Computed values

At the PBE0-D3(BJ)//ωB97X-D3(BJ) level, the gas-phase dissociative ionization e⁻ + COF2 → FCO⁺ + F + 2 e⁻ (remark: not checked against measurements) shows a thermodynamic threshold (T = 0 K) of 14.62 eV.

According to HSE06, Se_O in o-hafnium(IV) oxide (Pca21) (on the 4a site with 3 Hf + 1 O neighbours at a mean 2.21 Å) (remark: this charge state isn't settled) has a d_NN(Se–Hf) at q = -2 of 2.43 Å, a Se displacement from the ideal lattice site, charge state -2 of 0.42 Å, a d_NN(Se–Hf) at q = -3 of 2.49 Å, a Se displacement from the ideal lattice site, charge state -3 of 0.46 Å, a d_NN(Se–Hf) at q = -4 of 2.48 Å and a Se displacement from the ideal lattice site, charge state -4 of 0.44 Å.

According to PBEsol, Lu- and Ta-codoped o-ZrO2 (Pca2₁), Lu at 12.5% and Ta at 12.5% of the cation sublattice (stress-free, one quasi-random Zr24Lu4Ta4O64 cell) has an average low-frequency dielectric constant at constant strain of 26.5, an ε_a at fixed strain (static, long axis) of 23.0, a low-frequency dielectric constant along [010], clamped cell of 29.4 and a polar-axis (c) static dielectric constant, strain-clamped of 26.9.

According to PBEsol + spin-orbit coupling + Landauer transport, the C40 TaSi2(0001) / 7 atomic planes of Ta-terminated rock-salt TaN(111) / C40 TaSi2(0001) junction (listed from the bottom up, matched at 3:7:3 surface cells, strained by up to 0.4%, each crystal's close-packed rows turned from the last one's by 17° then 17°) (remark: the same calculation in r2SCAN missed its lab check on sharp joins of pure metals; an idealized interface) has an AR of 4.79 fΩ m², a mean probability of electron backscattering at the interface of 61.9 % and a specific Landauer conductance (per unit area) of 0.1293 ×10¹⁵ S/m².